Simulation summary

Task: estimate the r²SCAN on HSE06 geometries result for an O vacancy defect next to an O vacancy defect in cubic yttrium(III) oxide (charge -1, spin 1/2, about C2 symmetry, nucleus: Y with 5 O at 2.28 to 2.31 Å, 3.96 Å from the atom with the most spin, mean of 2 alike) (remark: hardly checked against measurements for such a metal; the orbital term is left out, and may be large; the isotropic part lacks core polarization).
Answer: isotropic HFCC of ⁸⁹Y -38.9 MHz and axial component b of the ⁸⁹Y hyperfine tensor (where A∥ = a + 2b) -2.30 MHz